DFT results

| formula | symmetry | functional | result |
|---|---|---|---|
| V4SbSe8 | F-43m | PBEsol | second-order elastic constant C44 20.25 GPa; largest on-site spin moment 0.853 μ_B; Poisson's ratio ν_H in the Hill approximation 0.351; longitudinal wave speed c_L in a polycrystal 3.852 km/s; shear sound speed (polycrystalline) 1.845 km/s; elastic-constant Debye temperature T_D 225.6 K |
| SrZrPI | R3m, no. 160 | PET-OMat-S (machine-learned potential) | second-order elastic constant C44 21.74 GPa; Poisson's ratio ν_H in the Hill approximation 0.282; longitudinal wave speed c_L in a polycrystal 3.802 km/s; shear sound speed (polycrystalline) 2.094 km/s; elastic-constant Debye temperature T_D 230.1 K |
| ordered WS1.5Te0.5 | R3m, no. 160 | rev-vdW-DF2 | second-order elastic constant C44 15.11 GPa; Poisson's ratio ν_H in the Hill approximation 0.219 |
| Zr2V3Ir | P63/mmc, no. 194 | PET-OMAD-S (machine-learned potential) | second-order elastic constant C44 40.94 GPa; Poisson's ratio ν_H in the Hill approximation 0.401; longitudinal wave speed c_L in a polycrystal 4.691 km/s; shear sound speed (polycrystalline) 1.910 km/s; elastic-constant Debye temperature T_D 255.8 K |
| Mg4Sc5Rh | P4/mmm, no. 123 | PET-OMAD-S (machine-learned potential) | second-order elastic constant C44 49.57 GPa; Poisson's ratio ν_H in the Hill approximation 0.296; longitudinal wave speed c_L in a polycrystal 5.185 km/s; shear sound speed (polycrystalline) 2.792 km/s; elastic-constant Debye temperature T_D 335.1 K |
| Zr2NbCN2 | I4/mmm | PET-OMAD-S (machine-learned potential) | second-order elastic constant C44 119.1 GPa; Poisson's ratio ν_H in the Hill approximation 0.227; longitudinal wave speed c_L in a polycrystal 7.639 km/s; shear sound speed (polycrystalline) 4.538 km/s; elastic-constant Debye temperature T_D 661.2 K |
| Ir2Co5 | R-3m | MACE-MPA-0 (machine-learned potential) | second-order elastic constant C44 103.2 GPa; Poisson's ratio ν_H in the Hill approximation 0.277; longitudinal wave speed c_L in a polycrystal 5.635 km/s; shear sound speed (polycrystalline) 3.130 km/s; elastic-constant Debye temperature T_D 449.9 K |
| Ir4Rh3 | I4/mmm, no. 139 | MACE-MPA-0 (machine-learned potential) | second-order elastic constant C44 224.7 GPa; Poisson's ratio ν_H in the Hill approximation 0.278; longitudinal wave speed c_L in a polycrystal 5.923 km/s; shear sound speed (polycrystalline) 3.286 km/s; elastic-constant Debye temperature T_D 449.3 K |
| ScRhCuSi2 | I-4m2 | PET-OMAD-S (machine-learned potential) | second-order elastic constant C44 67.11 GPa; Poisson's ratio ν_H in the Hill approximation 0.342; longitudinal wave speed c_L in a polycrystal 5.931 km/s; shear sound speed (polycrystalline) 2.906 km/s; elastic-constant Debye temperature T_D 396.8 K |
| TiRhAs | F-43m, no. 216 | PBEsol | second-order elastic constant C44 76.17 GPa; Poisson's ratio ν_H in the Hill approximation 0.345; longitudinal wave speed c_L in a polycrystal 5.778 km/s; shear sound speed (polycrystalline) 2.812 km/s; elastic-constant Debye temperature T_D 369.7 K |
| Ti3Co2Ga3 | P-62m, no. 189 | PET-OMat-S (machine-learned potential) | second-order elastic constant C44 91.94 GPa; Poisson's ratio ν_H in the Hill approximation 0.265; longitudinal wave speed c_L in a polycrystal 5.795 km/s; shear sound speed (polycrystalline) 3.275 km/s; elastic-constant Debye temperature T_D 444.8 K |
| NaAg4Cl5 | I4/mmm, no. 139 | PET-MAD-S 1.6+D3(BJ) (machine-learned potential) | second-order elastic constant C44 2.55 GPa; Poisson's ratio ν_H in the Hill approximation 0.421; longitudinal wave speed c_L in a polycrystal 3.304 km/s; shear sound speed (polycrystalline) 1.217 km/s; elastic-constant Debye temperature T_D 148.9 K |
| Y4Ga2N | I4/mmm, no. 139 | PET-OMat-S (machine-learned potential) | second-order elastic constant C44 15.45 GPa; Poisson's ratio ν_H in the Hill approximation 0.325; longitudinal wave speed c_L in a polycrystal 4.621 km/s; shear sound speed (polycrystalline) 2.353 km/s; elastic-constant Debye temperature T_D 274.4 K |
| TiNbPdZn | P4mm, no. 99 | PET-OMAD-S (machine-learned potential) | second-order elastic constant C44 54.97 GPa; Poisson's ratio ν_H in the Hill approximation 0.364; longitudinal wave speed c_L in a polycrystal 5.011 km/s; shear sound speed (polycrystalline) 2.316 km/s; elastic-constant Debye temperature T_D 312.1 K |
| Pd3B | P6322 | PET-OMAD-S (machine-learned potential) | second-order elastic constant C44 61.12 GPa; Poisson's ratio ν_H in the Hill approximation 0.376; longitudinal wave speed c_L in a polycrystal 4.998 km/s; shear sound speed (polycrystalline) 2.230 km/s; elastic-constant Debye temperature T_D 318.8 K |
| Zr6RuIn2 | P-62m, no. 189 | PET-MAD-S 1.6 (machine-learned potential) | second-order elastic constant C44 54.03 GPa; Poisson's ratio ν_H in the Hill approximation 0.321; longitudinal wave speed c_L in a polycrystal 4.467 km/s; shear sound speed (polycrystalline) 2.295 km/s; elastic-constant Debye temperature T_D 272.9 K |
| ZrHg | P4/mmm, no. 123 | MACE-MPA-0 (machine-learned potential) | second-order elastic constant C44 65.83 GPa; Poisson's ratio ν_H in the Hill approximation 0.317; longitudinal wave speed c_L in a polycrystal 3.679 km/s; shear sound speed (polycrystalline) 1.906 km/s; elastic-constant Debye temperature T_D 228.4 K |
| Sc5SnBi4 | I4/m | PET-MAD-S 1.6 (machine-learned potential) | second-order elastic constant C44 6.15 GPa; Poisson's ratio ν_H in the Hill approximation 0.365 |
| Ta5Mo | P4/mmm, no. 123 | PET-OMat-S (machine-learned potential) | second-order elastic constant C44 38.28 GPa; Poisson's ratio ν_H in the Hill approximation 0.399; longitudinal wave speed c_L in a polycrystal 4.027 km/s; shear sound speed (polycrystalline) 1.649 km/s; elastic-constant Debye temperature T_D 212.9 K |
| Sc2Cu2Sn | P4/mbm, no. 127 | PET-MAD-S 1.6 (machine-learned potential) | second-order elastic constant C44 57.30 GPa; Poisson's ratio ν_H in the Hill approximation 0.304; longitudinal wave speed c_L in a polycrystal 4.571 km/s; shear sound speed (polycrystalline) 2.425 km/s; elastic-constant Debye temperature T_D 308.3 K |
| Mg5Ta4 | I4/mmm | PET-OMAD-S (machine-learned potential) | second-order elastic constant C44 62.96 GPa; maximum zone-centre phonon frequency ω_max of the modelled cell 268.9 cm-1; Poisson's ratio ν_H in the Hill approximation 0.267; longitudinal wave speed c_L in a polycrystal 3.933 km/s; shear sound speed (polycrystalline) 2.216 km/s; elastic-constant Debye temperature T_D 272.7 K |
| Pd2Au2Al | I4/mmm, no. 139 | SevenNet-0 (machine-learned potential) | second-order elastic constant C44 45.57 GPa; Poisson's ratio ν_H in the Hill approximation 0.422; longitudinal wave speed c_L in a polycrystal 3.685 km/s; shear sound speed (polycrystalline) 1.350 km/s; elastic-constant Debye temperature T_D 180.8 K |
| CaPd3Au2 | R-3m, no. 166 | PET-OMat-S (machine-learned potential) | second-order elastic constant C44 31.38 GPa; Poisson's ratio ν_H in the Hill approximation 0.364; longitudinal wave speed c_L in a polycrystal 3.614 km/s; shear sound speed (polycrystalline) 1.669 km/s; elastic-constant Debye temperature T_D 214.8 K |
| ordered Zn0.8Cd0.2S0.8Se0.2 | I-4, no. 82 | Stillinger-Weber (force field) | second-order elastic constant C44 37.59 GPa; maximum zone-centre phonon frequency ω_max of the modelled cell 451.3 cm-1; energy relative to the composition-weighted average of Cd5S4Se and Zn5S4Se in their I-4 forms 9.740 meV per atom; Poisson's ratio ν_H in the Hill approximation 0.313; longitudinal wave speed c_L in a polycrystal 5.146 km/s; shear sound speed (polycrystalline) 2.685 km/s |